crystal, theory, shortest adatom–Pt bond length at the saddle point of the hop with the lowest activation energy [Å], vertical distance above the clean surface's outermost atom at the saddle of the minimum-barrier hop [Å], Bader charge at the saddle point of the lowest-barrier hop [e], magnitude of the adatom's Hirshfeld magnetic moment (spin only) at the easiest hop's transition state [Bohr magnetons]
single Pt adatom on Pt(111) with the in-plane lattice expanded by 1.5% in both directions, DFT (PBEsol), 2.48, 1.82, -0.04, 0.00